| crystal | space group | case | method | surface energy γ [J/m²] | experiment |
|---|---|---|---|---|---|
| TiNbO4(100) surface | I41md | terminated by O over TiNbO2 | r2SCAN+U | 0.83 | - |
| 4H-BaSrMn2O6(10-10) surface | - | terminated by a half-occupied layer of Ba2O2 over 2 O | r2SCAN+U | 0.99 | - |
| β-Nb2C(10-10) surface | - | terminated by a half-occupied layer of Nb2C over Nb2C | r²SCAN | 3.10 | - |
| Mg8Ga(301) surface | I4/mmm | terminated by Mg8Ga over Mg8Ga | r²SCAN | 0.60 | - |
| RbBiSiS4 | P21/c | (10-2) surface, ending in Bi over 2 S | r2SCAN+rVV10 | 0.28 | - |
| Zn2Ge3O8(110) surface | P4332 | terminated by a half-occupied layer of Ge2O4 over 2 O | r²SCAN | 1.32 | - |
| rock-salt ZrC(110) surface | - | terminated by ZrC over ZrC | r²SCAN | 3.46 | ZrC (Fm-3m): mean surface energy 0.9 J/m² |
| Heusler Pd2MnSn(110) surface | - | terminated by Pd2MnSn over Pd2MnSn | r²SCAN | 1.11 | - |
| Bi2O2(SO4) | C2/c | (110) face, terminated by Bi over Bi and 5 O | r²SCAN | 0.47 | - |
| TiSi | Cmcm | (001) surface, ending in TiSi over TiSi | r²SCAN | 1.97 | - |
| YSc | Pmma | (001) surface, ending in Y over Sc | r²SCAN | 1.15 | - |
| LiRuO2(010) surface | Pnnm | terminated by a half-occupied layer of O over LiRu | r²SCAN | 1.85 | - |
| TlAlI4(100) surface | P21/c | terminated by 2 I over Tl | r2SCAN+rVV10 | 0.14 | - |
| YAu2Si2 | I4/mmm | (001) surface, ending in half a plane of Au over Si | r²SCAN | 1.03 | - |
| reidite (ZrSiO4) | - | (110) face, terminated by 2 O over ZrSi | r²SCAN | 1.48 | - |
| La2InSi2(100) surface | Pbam | terminated by a half-occupied layer of La over Si | r²SCAN | 0.88 | - |
| Y3CuAl3 | C2/m | (20-1) surface, ending in Y over Y and Y | r²SCAN | 0.89 | - |
| LuTiSi(001) surface | P4/nmm | terminated by Lu over Si | r²SCAN | 1.01 | - |
| Mg5In3(001) surface | Fmmm | terminated by a half-occupied layer of MgIn over 2 Mg | r²SCAN | 0.64 | - |
| FeS6F2(012) surface | P-1 | terminated by S over F | r2SCAN+rVV10 | 0.10 | - |
| L12 MnZn3(111) surface | - | terminated by MnZn3 over MnZn3 | r²SCAN | 1.09 | - |
| LiGaSi2O6 | C2/c | (110) surface, ending in O over GaO | r²SCAN | 0.82 | - |
| Sn(SeO3)2(10-2) surface | P21/c | terminated by O over O and O | r²SCAN | 0.63 | - |
| rock-salt YN(210) surface | Fm-3m | terminated by YN over YN | r²SCAN | 1.72 | - |
| YCuSe2 | C2/m | (201) surface, ending in CuSe over Y | r²SCAN | 0.35 | - |
| Sc4Pd3Cu(100) surface | P4/mmm | terminated by a half-occupied layer of Sc over Pd3Cu | r²SCAN | 1.82 | - |
| PdAuIn2 | P-3m1 | (10-11) surface, ending in half a plane of Pd over In | r²SCAN | 0.92 | - |
| SmPt4In(110) surface | F-43m | terminated by a half-occupied layer of Pt over SmPt2In | r²SCAN | 1.32 | - |
| LaCuSn(10-12) surface | P63/mmc | terminated by CuSn over 2 La | r²SCAN | 0.94 | - |
| YNiAl2 | Cmcm | (100) surface, ending in YNiAl2 over YNiAl2 | r²SCAN | 1.80 | - |
| La3MoO6(10-11) surface | R-3 | terminated by a half-occupied layer of Mo over O | r2SCAN+U | 1.43 | - |
| CeCuSb2(100) surface | P4/nmm | terminated by CeCuSb2 over CeCuSb2 | r²SCAN | 0.90 | - |